Simulation summary

bare (110)-oriented RuAl surface, ordered monolayer of the alcohol C12H26O (R-OH → RO* + ½ H2, R = dodecyl), Γ = 5.32 molecules nm⁻², 2/cell by r²SCAN+rVV10 on rev-vdW-DF2 geometries (remark: not checked against measurements; r2SCAN+rVV10's magnetism here may be an artefact) → monolayer formation energy per molecule from the uncoated substrate and the vapor (negative values favorable) -1.91 eV, bare-substrate work function 4.81 eV
clean Rh(111), ordered monolayer of the sulfonic acid C8H18O3S (R-SO3H → RSO3* + ½ H2, R = octyl), Γ = 4.6 molecules nm⁻², 2/cell by BEEF-vdW on rev-vdW-DF2 geometries (remark: not checked against measurements) → monolayer formation energy per molecule from the uncoated substrate and the vapor (negative values favorable) -1.17 eV, bare-substrate work function 5.36 eV
pristine (-111) facet of monoclinic-phase ZrO2, ordered monolayer of the amine C10H6F17N (R-NH2 → RNH2*, R = 1H,1H,2H,2H-perfluorodecyl), Γ = 3.38 molecules nm⁻², 3/cell by rev-vdW-DF2 (remark: not checked against measurements) → monolayer formation energy per molecule from the uncoated substrate and the vapor (negative values favorable) -1.72 eV, reaction energy per unit area relative to the uncoated surface and gas-phase molecules (negative = favorable) -5.8 eV/nm²
hydrogen-terminated germanium (111) surface with a single hydrogen atom on every outermost germanium atom, ordered monolayer of the alkene C14H28 (Ge-H* + R-CH=CH2 → Ge-CH2CH2R*, R = dodecyl), Γ = 3.61 molecules nm⁻², 1/cell by optB88-vdW on rev-vdW-DF2 geometries (remark: not checked against measurements) → monolayer formation energy per molecule from the uncoated substrate and the vapor (negative values favorable) -2.68 eV
clean Al(111), ordered monolayer of the alkyne C8H6 (R-C≡CH → RCC* + ½ H2, R = phenyl), Γ = 4.84 molecules nm⁻², 2/cell by BEEF-vdW on rev-vdW-DF2 geometries (remark: not checked against measurements; a thicker slab binds a little more weakly) → monolayer formation energy per molecule from the uncoated substrate and the vapor (negative values favorable) -0.70 eV
bare Cu(100), ordered monolayer of the alcohol C12H26O (R-OH → RO* + ½ H2, R = dodecyl), 4.51 molecules per nm², 2 per cell by BEEF-vdW on rev-vdW-DF2 geometries (remark: not checked against measurements) → monolayer formation energy per molecule from the uncoated substrate and the vapor (negative values favorable) -0.96 eV, bare-substrate work function 4.73 eV
clean Co(0001), ordered monolayer of the phosphonic acid C10H6F17O3P (R-PO(OH)2 → RPO3H* + ½ H2, R = 1H,1H,2H,2H-perfluorodecyl), Γ = 3.17 molecules nm⁻², 1/cell by r²SCAN+rVV10 on rev-vdW-DF2 geometries (remark: not checked against measurements) → monolayer formation energy per molecule from the uncoated substrate and the vapor (negative values favorable) -2.58 eV, bare-substrate work function 5.11 eV
bare MgO(100), ordered monolayer of the sulfonic acid C4H10O3S (R-SO3H → RSO3* + H*, R = butyl, H* on a surface anion), 4.55 molecules per nm², 2 per cell by rev-vdW-DF2 (remark: not checked against measurements) → monolayer formation energy per molecule from the uncoated substrate and the vapor (negative values favorable) -2.17 eV, reaction energy per unit area relative to the uncoated surface and gas-phase molecules (negative = favorable) -9.8 eV/nm²
adsorbate-free α-Al2O3(1-102), ordered monolayer of the phosphonic acid C12H27O3P (R-PO(OH)2 → RPO3H* + H*, R = dodecyl, H* on a surface anion), Γ = 4.11 molecules nm⁻², 1/cell by rev-vdW-DF2 (remark: not checked against measurements) → monolayer formation energy per molecule from the uncoated substrate and the vapor (negative values favorable) -4.91 eV, reaction energy per unit area relative to the uncoated surface and gas-phase molecules (negative = favorable) -20.2 eV/nm²
clean Pt(111), ordered monolayer of the phosphonic acid C18H39O3P (R-PO(OH)2 → RPO3* + H2, R = octadecyl), Γ = 4.28 molecules nm⁻², 2/cell by r²SCAN+rVV10 on rev-vdW-DF2 geometries (remark: not checked against measurements) → monolayer formation energy per molecule from the uncoated substrate and the vapor (negative values favorable) -1.56 eV, bare-substrate work function 5.84 eV
bare Ir(111), ordered monolayer of the sulfonic acid C18H38O3S (R-SO3H → RSO3* + ½ H2, R = octadecyl), 5.24 molecules per nm², 1 per cell by BEEF-vdW on rev-vdW-DF2 geometries (remark: not checked against measurements; a thicker slab probably binds a little more strongly) → monolayer formation energy per molecule from the uncoated substrate and the vapor (negative values favorable) -1.37 eV
bare W(110), ordered monolayer of the thiol C18H38S (R-SH → RS* + ½ H2, R = octadecyl), 4.72 molecules per nm², 1 per cell by r²SCAN+rVV10 on rev-vdW-DF2 geometries (remark: not checked against measurements) → monolayer formation energy per molecule from the uncoated substrate and the vapor (negative values favorable) -4.06 eV, bare-substrate work function 5.02 eV
clean Ag(111), ordered monolayer of C6H6O (R-OH → RO* + ½ H2, R = phenyl), Γ = 3.97 molecules nm⁻², 2/cell by rev-vdW-DF2 (remark: not checked against measurements) → monolayer formation energy per molecule from the uncoated substrate and the vapor (negative values favorable) -0.17 eV, reaction energy per unit area relative to the uncoated surface and gas-phase molecules (negative = favorable) -0.7 eV/nm², bare-substrate work function 4.79 eV
pristine (110) surface of rutile SnO2, ordered monolayer of the amine C18H39N (R-NH2 → RNH2*, R = octadecyl), Γ = 3.11 molecules nm⁻², 2/cell by BEEF-vdW on rev-vdW-DF2 geometries (remark: not checked against measurements; sensitive to the slab's thickness) → monolayer formation energy per molecule from the uncoated substrate and the vapor (negative values favorable) -2.39 eV
unpassivated θ-TaN(0001), Ta-terminated, ordered monolayer of the amine C4H11N (R-NH2 → RNH2*, R = butyl), Γ = 5.38 molecules nm⁻², 2/cell by r²SCAN+rVV10 on rev-vdW-DF2 geometries (remark: not checked against measurements; the uncoated surface has a lower, rebuilt form) → monolayer formation energy per molecule from the uncoated substrate and the vapor (negative values favorable) -1.37 eV
clean Ti(0001), ordered monolayer of the thiol C4H10S (R-SH → RS* + ½ H2, R = butyl), Γ = 4.49 molecules nm⁻², 1/cell by r²SCAN+rVV10 on rev-vdW-DF2 geometries (remark: not checked against measurements; r2SCAN+rVV10's magnetism here may be an artefact; without spin, though the layer may be magnetic) → monolayer formation energy per molecule from the uncoated substrate and the vapor (negative values favorable) -3.23 eV